First-principles data

formula & symmetry & method & result & observed \\
\hline
CsCu$_3$Sc$_2$S$_5$ & Cmcm & r²SCAN shifted to the HSE06 gap & refractive index extrapolated to infinite wavelength 2.73; optical permittivity ε$_{opt}$ 7.44; refractive index at 589 nm 3.09; Δn(λ → ∞) 0.101; birefringence at a wavelength of 589 nm 0.192; direct absorption onset at α = 1 μm⁻¹ 2.34 eV & - \\
K$_3$Ca$_2$OsO$_6$ & C2/m & r²SCAN shifted to the HSE06 gap & refractive index extrapolated to infinite wavelength 1.92; optical permittivity ε$_{opt}$ 3.68; refractive index at 589 nm 1.98; Δn(λ → ∞) 0.054; birefringence at a wavelength of 589 nm 0.066; Abbe value 17 & - \\
Sr3LaNb3O12 & R3 & r²SCAN shifted to the HSE06 gap & refractive index extrapolated to infinite wavelength 2.10; optical permittivity ε$_{opt}$ 4.41; refractive index at 589 nm 2.15; Δn(λ → ∞) 0.140; birefringence at a wavelength of 589 nm 0.151; Abbe value 30 & - \\
PbPaWO$_6$ & P$\bar{3}$1c & r²SCAN shifted to the HSE06 gap & refractive index extrapolated to infinite wavelength 2.49; optical permittivity ε$_{opt}$ 6.18; refractive index at 589 nm 3.02; Δn(λ → ∞) 0.389; birefringence at a wavelength of 589 nm 1.308; direct absorption onset at α = 1 μm⁻¹ 1.13 eV & - \\
Tl$_2$CdNpS$_4$ & P2/m & r²SCAN+rVV10 shifted to the HSE06 gap & refractive index extrapolated to infinite wavelength 2.76; optical permittivity ε$_{opt}$ 7.64; refractive index at 589 nm 3.10; Δn(λ → ∞) 0.153; birefringence at a wavelength of 589 nm 0.181; direct absorption onset at α = 1 μm⁻¹ 1.98 eV & - \\
C$_{11}$H$_{13}$NO & P2$_1$ & r²SCAN+rVV10 shifted to the HSE06 gap & refractive index extrapolated to infinite wavelength 1.78; optical permittivity ε$_{opt}$ 3.17; refractive index at 589 nm 1.84; Δn(λ → ∞) 0.296; birefringence at a wavelength of 589 nm 0.353; Abbe value 18 & - \\
beta′-molybdenum trioxide & P2$_1$/c & r²SCAN shifted to the HSE06 gap & refractive index extrapolated to infinite wavelength 2.37; optical permittivity ε$_{opt}$ 5.64; refractive index at 589 nm 2.51; Δn(λ → ∞) 0.172; birefringence at a wavelength of 589 nm 0.247; Abbe value 13 & MoO3 (Pnma): refractive index = 2.3, electronic permittivity = 5 (300 K, average over directions) \\
La$_4$NiO$_8$ & Cmmm & r²SCAN+U shifted to the HSE06 gap & refractive index extrapolated to infinite wavelength 2.32; optical permittivity ε$_{opt}$ 5.37; refractive index at 589 nm 2.52; Δn(λ → ∞) 0.168; birefringence at a wavelength of 589 nm 0.261; direct absorption onset at α = 1 μm⁻¹ 2.35 eV & - \\
K$_2$Ge$_3$Cl$_8$ & C2/m & r²SCAN+rVV10 shifted to the HSE06 gap & refractive index extrapolated to infinite wavelength 1.94; optical permittivity ε$_{opt}$ 3.75; refractive index at 589 nm 2.00; Δn(λ → ∞) 0.038; birefringence at a wavelength of 589 nm 0.045; Abbe value 19 & - \\
TlCeO(PO4) & C2/c & r²SCAN shifted to the HSE06 gap & refractive index extrapolated to infinite wavelength 1.98; optical permittivity ε$_{opt}$ 3.93; refractive index at 589 nm 2.06; Δn(λ → ∞) 0.140; birefringence at a wavelength of 589 nm 0.142; Abbe value 15 & - \\
InAlTe$_3$ & Cc & r²SCAN+rVV10 shifted to the HSE06 gap & refractive index extrapolated to infinite wavelength 2.88; optical permittivity ε$_{opt}$ 8.27; refractive index at 589 nm 3.63; Δn(λ → ∞) 0.095; birefringence at a wavelength of 589 nm 0.722; direct absorption onset at α = 1 μm⁻¹ 1.94 eV & - \\
tetragonal indium sulfide & - & r²SCAN shifted to the HSE06 gap & refractive index extrapolated to infinite wavelength 2.50; optical permittivity ε$_{opt}$ 6.26; refractive index at 589 nm 2.70; Δn(λ → ∞) 0.022; birefringence at a wavelength of 589 nm 0.030; direct absorption onset at α = 1 μm⁻¹ 2.52 eV & electronic permittivity = 6.5 (β, 300 K, n-type); In2S3 (γ, P-3m1): refractive index = 2.84 (300 K, Sb-doped) \\